First-principles data

Q: What does RPBE on r2SCAN+rVV10 geometries give for a short-circuited TiN(111)/Hf₀.₅Zr₀.₅O₂(001)/TiN(111) capacitor with a polar Pca2_1 film and Ti-terminated electrodes (8 cation planes thick, ordered alloy, rock-salt TiN strained to fit the film, abrupt single-domain model, polarization counted from cubic fluorite, polarized from bottom to top, with one added O atom between cation planes 2 and 3 from the bottom, one per 79 Å², neutral cell) (remark: not checked against measurements; the film became distorted at an interface)?
A: The energy to add one O relative to O₂ at 0 K, uncorrected is -2.24 eV.